{"formula": "HfO₂", "sg": "Pca2₁, orthorhombic", "case": "Ta substituting for Hf (Ta_Hf), charge 0, spin 1/2, about C1 symmetry, nucleus: Hf with 7 O at 2.04 to 2.26 Å, 3.38 Å from the atom with the most spin", "xc": "r²SCAN on HSE06 geometries", "remark": "hardly checked against measurements for such a metal; the electron may be partly the host's own; the isotropic part lacks core polarization", "isotropic component of the ¹⁷⁷Hf hyperfine tensor [MHz]": 10.6, "dipolar ¹⁷⁷Hf hyperfine coupling constant T (A∥ = a_iso + 2T) [MHz]": -0.35}